| formula | system | theory | remark | result |
|---|---|---|---|---|
| TiN(111), with a full layer of O in the places of the next N, and H on one O in three, carrying the product of O-H* + MoCp2H2 → O-MoH(C5H5)2* + H2 | reaction MoH(C5H5)2* + H2 → MoH2(C5H5)2* + H* (with that H on an atom that held the fragment), 0.93 nm² periodic slab model | optB88-vdW//r2SCAN+rVV10 | not checked against measurements; a product has no bond to the surface, and might desorb; other bonds change too; the precursor's own reaction is doubtful; the reference surface relaxed to a lower form | reaction energy (from the separated reactants to the adsorbed products, with the surface annealed) -1.49 eV |
| bare Cu(111) | reaction Ru(PhEt)(Et-chd) → Ru(PhEt)* + Et-chd* (Ru(PhEt)(Et-chd) = (1-ethyl-1,4-cyclohexadiene)(ethylbenzene)ruthenium) at a full inhibitor layer of pyridine (bound by pyridine → C5H4N* + ½ H2; 4.7 per nm²), 1.48 nm² cell, gas at 10 Pa | transition-state theory on r2SCAN+rVV10 | not checked against measurements; a surface atom is drawn up, over an unknown barrier; from a constrained structure, not a true saddle; its electronic state is in doubt; with estimated vibrations | log10 of the prefactor of the reaction from the adsorbed state in s⁻¹ (250 °C) 15.9; log10 of the rate constant of the reaction from the adsorbed state in s⁻¹ (250 °C) -23.6 |
| Mo native oxide, modeled as a-MoO3 with 4.1 OH/nm² | reaction O-[C4H12NSi]* + Hf(NMe2)4 → O-Hf(NMe2)3* + [C4H12NSi]NMe2 (Hf(NMe2)4 = tetrakis(dimethylamido)hafnium) at a full inhibitor layer of bis(dimethylamino)dimethylsilane (bound by SiMe2(NMe2)2 + H* → SiC4H12N* + C2H7N; 2.0 per nm²), 1.46 nm² supercell, gas pressure 10 Pa | transition-state theory on r2SCAN+rVV10 | not checked against measurements; an unconfirmed saddle; its electronic state is in doubt; one patch of a glass that a learned potential made; with estimated vibrations | log10 of the prefactor of the reaction from the adsorbed state in s⁻¹ (250 °C) 13.6 |
| a-HfO2 with an OH site density of 6.7 sites/nm² | ZrCl4 adsorbed on a full inhibitor layer of butanethiol (bound by BuSH + OH* → C4H9S* + H2O; 3.3 per nm²), 1.19 nm² supercell, gas pressure 10 Pa | transition-state theory on optB88-vdW//r2SCAN+rVV10 | not checked against measurements; one patch of a glass that a learned potential made; with estimated vibrations | log10 of the equilibrium fractional coverage by the intact molecule, ignoring reactions (250 °C) -0.2 |
| clean TiC(100) | reaction Ru(dmbd)(CO)3 → Ru(dmbd)(CO)2* + CO* (Ru(dmbd)(CO)3 = tricarbonyl(2,3-dimethylbutadiene)ruthenium), 1.21 nm² supercell, gas pressure 10 Pa | transition-state theory on optB88-vdW//r2SCAN+rVV10 | r2SCAN+rVV10 missed its lab check on sticking probabilities | Arrhenius activation energy of the reaction from the adsorbed state (250 °C) 0.92 eV; log10 of the rate constant of the reaction from the adsorbed state in s⁻¹ (250 °C) 5.4; log10 of the reverse rate constant in s⁻¹ (250 °C) 1.6; log10 of the forward rate per site in s⁻¹, ignoring the reverse reaction (250 °C) 4.0 |
| bare Mo(110) slab | MoCl5 adsorbed on a full inhibitor layer of octylphosphonic acid (bound by OctPO3H2 → PC8H18O3* + ½ H2; 5.9 per nm²), 1.54 nm² periodic slab model | r2SCAN+rVV10 | not checked against measurements; the adsorbed precursor is ionized, so this holds only at about one per cell | molecular adsorption energy (negative if bound) -1.26 eV |
| bare W(110) slab | reaction MoCl5 → MoCl5* (between the inhibitors) at a full inhibitor layer of C6H6 (bound by C6H6 → C6H5* + ½ H2; 2.7 per nm²), 1.48 nm² supercell, gas pressure 10 Pa | transition-state theory on optB88-vdW//r2SCAN+rVV10 | not checked against measurements; each molecule is taken to wait as the bound ion; from a constrained structure, not a true saddle; the adsorbed precursor is ionized, so this holds only at about one per cell; the inhibitors move aside, over an unknown barrier; the product can fall back, so it assumes a further step that takes 1 s; the top may be a constrained point on the way into the layer; the top may be too high; with estimated vibrations | log10 of the net rate per site in s⁻¹, ignoring competing reactions (250 °C) -4.9; log10 of the net rate per site in s⁻¹, ignoring competing reactions (400 °C) -2.5 |
| amorphous Si3N4 with 4.3 NH2 and 4.3 NH per 100 Å² of surface | reaction [C6H5O]* + Ru(EtCp)2 → EtCp* + [C6H5O]Ru(EtCp) (Ru(EtCp)2 = bis(ethylcyclopentadienyl)ruthenium) at a full inhibitor layer of phenol (bound by phenol → C6H5O* + H*; 1.7 per nm²), 1.16 nm² supercell, gas pressure 10 Pa | transition-state theory on HSE06-D3(BJ)//r2SCAN+rVV10 | not checked against measurements; from a constrained structure, not a true saddle; its edge-sharing tetrahedra may be unusually reactive; one patch of a glass that a learned potential made; the final products' energy is unknown; the slab has a lower form; with estimated vibrations | log10 of the net rate per site in s⁻¹, ignoring competing reactions (150 °C) -58.2; log10 of the net rate per site in s⁻¹, ignoring competing reactions (250 °C) -47.4; log10 of the net rate per site in s⁻¹, ignoring competing reactions (350 °C) -40.0 |
| amorphous SiO2 with 4.1 OH per nm² | MoCl5 adsorbed on a full inhibitor layer of phenol (bound by phenol + OH* → C6H5O* + H2O; 4.1 per nm²), less one molecule per cell,, 1.45 nm² cell | rev-vdW-DF2//r2SCAN+rVV10 | not checked against measurements; one patch of a glass that a learned potential made; the slab has a lower form | molecular adsorption energy (negative if bound) -0.61 eV |
| w-CoO(0001) with a bridging OH density of 5.7 × 10¹⁴ cm⁻² (Co native oxide model) | reaction O-H* + MoO2Cl2 → O-MoO2Cl* + HCl at a full inhibitor layer of 3-hexyne (bound by hexyne + H* → C6H11*; 2.8 per nm²), less one molecule per cell,, 1.40 nm² supercell, gas pressure 10 Pa | transition-state theory on HSE06-D3(BJ)//r2SCAN+rVV10 | not checked against measurements; other bonds change too; with estimated vibrations | log10 of the net rate per site in s⁻¹, ignoring competing reactions (250 °C) 4.1; log10 of the net rate per site in s⁻¹, ignoring competing reactions (400 °C) 4.2; log10 of the net rate per site in s⁻¹, ignoring competing reactions (550 °C) 4.1 |
| dimerized (100) face of Si0.5Ge0.5 (2×1 reconstruction, every dimer atom singly H-terminated) | reaction Si-H* + HfCp(NMe2)3 → Si-Hf(C5H5)(NMe2)2* + HNMe2 (HfCp(NMe2)3 = (cyclopentadienyl)tris(dimethylamido)hafnium), 1.22 nm² supercell, gas pressure 10 Pa | transition-state theory on HSE06-D3(BJ)//r2SCAN+rVV10 | r2SCAN+rVV10 missed its lab check on sticking probabilities; one random arrangement of the alloy; with estimated vibrations | log10 of the rate constant of the reaction from the adsorbed state in s⁻¹ (250 °C) 7.5 |
| Ru(0001), with a quarter layer of O in hcp hollows (2×2) | reaction HfCl4 → HfCl3* + Cl* at a full inhibitor layer of aniline (bound by aniline → C6H6N* + ½ H2; 4.0 per nm²), 1.76 nm² cell | r2SCAN+rVV10 | not checked against measurements; includes a rearrangement of the surface; other bonds change too; the inhibitors move aside, over an unknown barrier | reaction energy (from the separated reactants to the adsorbed products) -0.78 eV |